Calculated properties

Task: estimate the r2SCAN+rVV10 result for Al₄PtLaGe₂ (R3̄m, No. 166).
Answer: density 6.00 g cm⁻³, decomposition energy (negative if stable) -65 meV/atom, cohesion energy 4.94 eV/atom and total density of states (TDOS) at E_F 0.19 per eV per atom

Task: estimate the DFT (LDA) result for LiNbO3-type MgSiO₃.
Answer: reflectance at a wavelength of 58.4 nm from time-dependent density functional theory 22.8 %, reflectance at a wavelength of 30.4 nm from time-dependent density functional theory 1.05 %, absorption length at 58.4 nm (TDDFT) 5.8 nm and absorption length at 30.4 nm (TDDFT) 23.2 nm

Q: What does HSE06+D3 give for AlAuCl₄ (P4̄2c, No. 112)?
A: The net magnetization is 0.00 μ_B/atom.

Task: estimate the r2SCAN+rVV10 result for ZrICl (P3m1, No. 156).
Answer: E_form -1.32 eV/atom

Task: estimate the a learned potential, Reuss's bound at 300 K, on a structure that the potential relaxed and DFT didn't result for Sc₂CSb (P6₃/mmc, No. 194).
Answer: MLFF Reuss bound on the bulk modulus at T = 300 K 104.6 GPa

Q: What does r2SCAN, harmonic give for Ce3Pt3Sb4 (I-43d)?
A: The mean force constant of Sb (r2SCAN) is 119 N/m.

Task: estimate the DFT (r2SCAN) result for Be₁₅Hf₆B₈ (Fm3̄m, No. 225).
Answer: E_form -0.22 eV/atom

Q: What does r2SCAN+rVV10 give for GaCsSe₂-mC16?
A: The calculated Kane energy at the minimum direct band gap is 0.00 eV.

Task: estimate the r2SCAN, from the optical spectrum result for BaGeSiH (P4/nmm) (wavelength: 633, thickness: 10).
Answer: ω_p,intra 5.04 eV

Q: What does DD-r2SCANH give for β-VO₅P (Pnma, No. 62)?
A: The energy by which the lowest direct gap exceeds the band gap with the DD-r2SCANH functional is 0.07 eV.

Task: estimate the DFT (r2SCAN) result for BaLi₅F₇ (P31c, No. 159).
Answer: d_h 0.4 pC/N, minimum principal piezoelectric strain coefficient for a field along the polar axis -7.5 pC/N, maximum shear-mode piezoelectric charge coefficient 25.9 pC/N and k²_max (thickness-shear mode) 12.6 %

Q: What does DFT (r2SCAN) give for SnGaKO₄ (Pmc2₁, No. 26)?
A: The E_form is -1.90 eV/atom.